{"compound": "amorphous Ga-Zn mixed oxide with a molar Ga-to-Zn ratio of 1:5", "system": "O atom (bonded to 1 Ga and 2 Zn; 3.50 Å from the defect) at an O vacancy (charge +2; the missing O was bonded to 1 Ga and 3 Zn; nearest metals Ga at 2.0 Å, Zn at 2.1 Å, Zn at 2.6 Å, Zn at 2.7 Å and Ga at 3.2 Å)", "method": "DFT (r2SCAN)", "remark": "not checked against measurements; a learned potential made the glass; without the cell's charged background, about 0.2 eV higher per unit of positive charge; with the core hole its sign may differ", "initial-state contribution to the O 1s binding energy shift from the average over O atoms in the defect-free film [eV]": -0.35, "initial-state ΔBE(O 1s) vs. the same atom without the defect [eV]": -0.27}
{"compound": "a-In–Ga–Zn–O with cation ratio In:Ga:Zn = 2:3:1", "system": "O atom (bonded to 2 In and 1 Ga; 2.86 Å from the defect) at an O vacancy (charge 0; the missing O was bonded to 3 In; nearest metals In at 1.8 Å, In at 2.0 Å, In at 2.5 Å, Zn at 3.4 Å and Ga at 3.5 Å)", "method": "DFT (r2SCAN)", "remark": "not checked against measurements; a learned potential made the glass; with the core hole its sign may differ", "initial-state contribution to the O 1s binding energy shift from the average over O atoms in the defect-free film [eV]": -0.01, "initial-state ΔBE(O 1s) vs. the same atom without the defect [eV]": 0.15}
{"compound": "a-In–Ga–Zn–O with cation ratio In:Ga:Zn = 3:2:1", "system": "O atom (bonded to 3 In and 1 Ga; 3.17 Å from the defect) at interstitial H (charge -1; as H on metal; nearest metals Zn at 1.6 Å, In at 1.9 Å, In at 2.8 Å, Ga at 3.1 Å and In at 3.4 Å)", "method": "DFT (r2SCAN)", "remark": "not checked against measurements; a learned potential made the glass; usually not the lowest form at this charge; includes a lasting rearrangement of the glass; without the cell's charged background, about 0.2 eV higher per unit of positive charge; with the core hole its sign may differ", "initial-state contribution to the O 1s binding energy shift from the average over O atoms in the defect-free film [eV]": 0.36, "initial-state ΔBE(O 1s) vs. the same atom without the defect [eV]": -0.05}
{"compound": "amorphous In-Ga mixed oxide with a molar In-to-Ga ratio of 1:5", "system": "O atom (bonded to 1 In and 2 Ga; 2.82 Å from the defect) at interstitial H (charge -1; as H on metal; nearest metals Ga at 1.5 Å, Ga at 2.6 Å, Ga at 2.7 Å, In at 2.8 Å and Ga at 3.1 Å)", "method": "DFT (r2SCAN)", "remark": "not checked against measurements; a learned potential made the glass; usually not the lowest form at this charge; includes a lasting rearrangement of the glass; without the cell's charged background, about 0.2 eV higher per unit of positive charge; with the core hole its sign may differ", "initial-state contribution to the O 1s binding energy shift from the average over O atoms in the defect-free film [eV]": -0.19, "initial-state ΔBE(O 1s) vs. the same atom without the defect [eV]": 0.31}
{"compound": "a-In–Ga–Zn–O with cation ratio In:Ga:Zn = 1:3:6", "system": "O atom (bonded to 1 Ga and 3 Zn; 3.09 Å from the defect) at an O vacancy (charge +2; the missing O was bonded to 2 Ga and 1 Zn; nearest metals Ga at 1.6 Å, Ga at 2.0 Å, Zn at 2.4 Å, Ga at 3.3 Å and Zn at 3.3 Å)", "method": "DFT (r2SCAN)", "remark": "not checked against measurements; a learned potential made the glass; includes a lasting rearrangement of the glass; without the cell's charged background, about 0.2 eV higher per unit of positive charge; with the core hole its sign may differ", "initial-state contribution to the O 1s binding energy shift from the average over O atoms in the defect-free film [eV]": 0.50, "initial-state ΔBE(O 1s) vs. the same atom without the defect [eV]": 0.10}
{"compound": "amorphous Ga-Zn oxide (Ga:Zn = 1:1)", "system": "O atom (bonded to 4 Zn; 3.11 Å from the defect) at an O vacancy holding one H (charge +1; as H on metal; the missing O was bonded to 2 Ga and 2 Zn; nearest metals Ga at 1.8 Å, Ga at 2.1 Å, Zn at 2.4 Å, Zn at 2.4 Å and Zn at 3.5 Å)", "method": "DFT (r2SCAN)", "remark": "not checked against measurements; a learned potential made the glass; without the cell's charged background, about 0.2 eV higher per unit of positive charge; with the core hole its sign may differ", "initial-state contribution to the O 1s binding energy shift from the average over O atoms in the defect-free film [eV]": -0.01, "initial-state ΔBE(O 1s) vs. the same atom without the defect [eV]": 0.15}
{"compound": "non-crystalline Ga2O3", "system": "O atom (bonded to 3 Ga; 3.90 Å from the defect) at an O vacancy holding one H (charge -1; as H on metal; the missing O was bonded to 3 Ga; nearest metals Ga at 1.6 Å, Ga at 1.9 Å, Ga at 2.1 Å, Ga at 3.2 Å and Ga at 3.4 Å)", "method": "DFT (r2SCAN)", "remark": "not checked against measurements; a learned potential made the glass; metals trap two of the electrons; without the cell's charged background, about 0.2 eV higher per unit of positive charge; with the core hole its sign may differ", "initial-state contribution to the O 1s binding energy shift from the average over O atoms in the defect-free film [eV]": 0.59, "initial-state ΔBE(O 1s) vs. the same atom without the defect [eV]": 0.19}
{"compound": "a-In–Ga–Zn–O with cation ratio In:Ga:Zn = 2:1:2", "system": "O atom (bonded to 3 In and 1 Zn; 3.26 Å from the defect) at an O vacancy (charge +2; the missing O was bonded to 2 In, 1 Ga and 1 Zn; nearest metals Zn at 2.0 Å, Ga at 2.5 Å, In at 2.6 Å, In at 2.7 Å and Ga at 2.8 Å)", "method": "DFT (r2SCAN)", "remark": "not checked against measurements; a learned potential made the glass; without the cell's charged background, about 0.2 eV higher per unit of positive charge; with the core hole its sign may differ", "initial-state contribution to the O 1s binding energy shift from the average over O atoms in the defect-free film [eV]": 0.72, "initial-state ΔBE(O 1s) vs. the same atom without the defect [eV]": 0.25}
{"compound": "amorphous In-Ga oxide (In:Ga = 1:1)", "system": "O atom (bonded to 1 In and 2 Ga; 3.01 Å from the defect) at an O vacancy with one H 4.3 Å away (charge -1; as H on metal; the missing O was bonded to 1 In and 2 Ga; the metals nearest to the vacant site are Ga at 1.6 Å, Ga at 1.7 Å, In at 1.8 Å, Ga at 2.7 Å and Ga at 4.2 Å)", "method": "DFT (r2SCAN)", "remark": "not checked against measurements; a learned potential made the glass; metals trap two of the electrons, and in HSE06 such forms are almost never as stable as charge +1; without the cell's charged background, about 0.2 eV higher per unit of positive charge; with the core hole its sign may differ", "initial-state contribution to the O 1s binding energy shift from the average over O atoms in the defect-free film [eV]": -0.22, "initial-state ΔBE(O 1s) vs. the same atom without the defect [eV]": -0.06}
{"compound": "a-In–Ga–Zn–O with cation ratio In:Ga:Zn = 3:1:2", "system": "O atom (bonded to 3 In and 1 Ga; 2.69 Å from the defect) at an O vacancy with one H 2.1 Å away (charge -1; as H on metal; the missing O was bonded to 3 In; the metals nearest to the vacant site are In at 1.8 Å, In at 2.1 Å, In at 2.5 Å, In at 3.7 Å and In at 3.7 Å)", "method": "DFT (r2SCAN)", "remark": "not checked against measurements; a learned potential made the glass; the structure isn't a minimum in HSE06; it may ionize in a larger cell; metals trap two of the electrons, and in HSE06 such forms are almost never as stable as charge +1; without the cell's charged background, about 0.2 eV higher per unit of positive charge; with the core hole its sign may differ", "initial-state contribution to the O 1s binding energy shift from the average over O atoms in the defect-free film [eV]": -0.36, "initial-state ΔBE(O 1s) vs. the same atom without the defect [eV]": -0.16}
{"compound": "amorphous In-Ga mixed oxide with a molar In-to-Ga ratio of 2:1", "system": "O atom (bonded to 3 In and 1 Ga; 2.59 Å from the defect) at interstitial H (charge +1; as a hydroxyl; nearest metals In at 2.5 Å, In at 2.5 Å, In at 2.6 Å, In at 2.9 Å and Ga at 3.0 Å)", "method": "DFT (r2SCAN)", "remark": "not checked against measurements; a learned potential made the glass; without the cell's charged background, about 0.2 eV higher per unit of positive charge; with the core hole its sign may differ", "initial-state contribution to the O 1s binding energy shift from the average over O atoms in the defect-free film [eV]": 0.14, "initial-state ΔBE(O 1s) vs. the same atom without the defect [eV]": -0.07}
{"compound": "amorphous In-Zn mixed oxide with a molar In-to-Zn ratio of 2:1", "system": "O atom (bonded to 3 In; 3.30 Å from the defect) at interstitial H (charge +1; as a hydroxyl; nearest metals In at 2.6 Å, In at 2.6 Å, In at 2.9 Å, In at 3.4 Å and In at 3.5 Å)", "method": "DFT (r2SCAN)", "remark": "not checked against measurements; a learned potential made the glass; without the cell's charged background, about 0.2 eV higher per unit of positive charge; with the core hole its sign may differ", "initial-state contribution to the O 1s binding energy shift from the average over O atoms in the defect-free film [eV]": -0.21, "initial-state ΔBE(O 1s) vs. the same atom without the defect [eV]": 0.03}
{"compound": "a-In–Ga–Zn–O with cation ratio In:Ga:Zn = 2:1:3", "system": "O atom (bonded to 1 In and 3 Zn; 3.66 Å from the defect) at an O vacancy (charge +2; the missing O was bonded to 3 In and 1 Zn; nearest metals In at 2.1 Å, In at 2.4 Å, In at 2.7 Å, Zn at 2.8 Å and Zn at 3.4 Å)", "method": "DFT (r2SCAN)", "remark": "not checked against measurements; a learned potential made the glass; includes a lasting rearrangement of the glass; without the cell's charged background, about 0.2 eV higher per unit of positive charge; with the core hole its sign may differ", "initial-state contribution to the O 1s binding energy shift from the average over O atoms in the defect-free film [eV]": 0.35, "initial-state ΔBE(O 1s) vs. the same atom without the defect [eV]": -0.10}